AuO2Sr (R-3m, no. 166) by r2SCAN meta-GGA → mass density 6.609 g/cm^3, ⟨dNN⟩ 2.061 angstrom, average distance between Sr and its 6 nearest neighbours 2.507 angstrom
O8Sn3Ti (Immm, no. 71) by HSE06 hybrid DFT → mass density 6.332 g/cm^3, ⟨dNN⟩ 1.998 angstrom, unit cell dimension a 6.276 angstrom, b lattice parameter 6.660 angstrom, lattice constant c 6.675 angstrom, average distance between Sn and its 6 nearest neighbours 2.057 angstrom
MgRu2ScZr2 (I4mm, no. 107) by r2SCAN meta-GGA → mass density 6.677 g/cm^3, ⟨dNN⟩ 2.833 angstrom, unit cell dimension a 4.636 angstrom, lattice constant c 21.00 angstrom, average distance between Sc and its 4 nearest neighbours 2.813 angstrom, average distance between Zr and its 4 nearest neighbours 2.784 angstrom
Co2GeMoSi2Ti3 (Pm, no. 6) by r2SCAN meta-GGA → mass density 6.550 g/cm^3, ⟨dNN⟩ 2.420 angstrom, unit cell dimension a 6.342 angstrom, b lattice parameter 3.446 angstrom, lattice constant c 6.361 angstrom, conventional-cell β 117.5 deg
Cs2PdTeSe (Pmc21) by HSE06 hybrid DFT → mass density 5.376 g/cm^3, ⟨dNN⟩ 2.906 angstrom, unit cell dimension a 3.960 angstrom, b lattice parameter 6.938 angstrom, lattice constant c 13.02 angstrom, average distance between Te and its 2 nearest neighbours 2.633 angstrom
Co5Pt2RhV4 (Cm, no. 8) by r2SCAN meta-GGA → mass density 11.29 g/cm^3, ⟨dNN⟩ 2.519 angstrom, unit cell dimension a 7.339 angstrom, b lattice parameter 7.138 angstrom, lattice constant c 5.860 angstrom, conventional-cell β 108.2 deg
Cu5Ni2Pt4W (Cm, no. 8) by r2SCAN meta-GGA → mass density 14.82 g/cm^3, ⟨dNN⟩ 2.573 angstrom, unit cell dimension a 11.43 angstrom, b lattice parameter 3.789 angstrom, lattice constant c 7.243 angstrom, conventional-cell β 90.36 deg
Y2AlIr3 (R-3m) by r2SCAN meta-GGA → mass density 12.11 g/cm^3, ⟨dNN⟩ 2.686 angstrom, unit cell dimension a 5.577 angstrom, lattice constant c 11.94 angstrom, average distance between Ir and its 12 nearest neighbours 2.904 angstrom